First-principles data

As measured, HfO2 (phase not stated) has a formation enthalpy of -3.92 eV/atom (298 K). Calculations on rutile hafnium oxide (space group P42/mnm) with GGA-PBEsol yield a formation energy of -3.6 eV/atom.
Calculations on tetragonal BiCuRb2Cl6 (space group P4/mmm) with GGA-PBE (remark: doubtful) yield a density of states within about 0.2 eV of the Fermi level of 0.173 states/eV per atom.